DFT results

At the MS2 level, TaAu (space group P4/nmm) shows a density of states within about 0.2 eV of the Fermi level of 0.754 states/eV per atom and a mean Fermi velocity of 5.232 10⁵ m/s.
According to LDA, Zr2GeAsTe2 (space group P-4m2) has a density of states within about 0.2 eV of the Fermi level of 0.287 states/eV per atom.